Computed values

tetradymite-type Sb2Te2Se was studied in r2SCAN+rVV10, where its heat of formation equals -0.20 eV atom⁻¹.